Computed values

[RPBE//r²SCAN+rVV10] non-crystalline SiO₂ with free OH at an areal density of 1.4 nm⁻², etch step (*O)3SiF + H2O(g) → (*O)2SiF(OH) + *OH (H2O breaking the Si-O back bond), site: Si, initial bonds: F 1.58 Å, O 1.62 Å, O 1.64 Å, O 1.66 Å, bond broken: 1.66 Å, cell area: 1.45 nm² (remark: r2SCAN+rVV10 missed its lab check on barriers; a higher saddle may lie on the way; one patch of a glass that a learned potential made; one site of one small amorphous model; the surface is metastable, as it has a lower form): forward barrier from the adsorbed state = 0.70 eV, transition-state energy relative to the separated reactants = 0.63 eV, backward activation energy E_a,b = 1.65 eV
[RPBE//r²SCAN+rVV10] (2×1)-reconstructed Si(100) surface with each dimer atom capped by a single H, etch step (*Si)2(*SiH)SiH + HCl(g) → (*Si)2SiHCl + *SiH2 (HCl breaking the Si-Si dimer bond; doped with As; As in place of a subsurface Si, two bonds from the site), cell area 1.18 nm² (remark: r2SCAN+rVV10 missed its lab check on barriers; a state is metallic, and so sensitive to the k-mesh; for very heavy doping, and the dopant's effect is uncertain by about 0.1 eV): forward barrier from the adsorbed state = 1.29 eV, transition-state energy relative to the separated reactants = 1.36 eV, backward activation energy E_a,b = 1.67 eV, ΔE‡_overall (maximum of E_j − E_i with state j after state i) = 1.36 eV
[HSE06-D3(BJ)//r²SCAN+rVV10] unpassivated, adsorbate-free Si(001) surface, 2×1, reaction NH3(g) → NH2* + H* (dissociative adsorption) at the two atoms of one dimer (bare Ge and bare Ge), 2.36 nm² supercell (remark: r2SCAN+rVV10 missed its lab check on barriers; the adsorbed state is at another site): E_a (relative to the adsorbed state) = 1.84 eV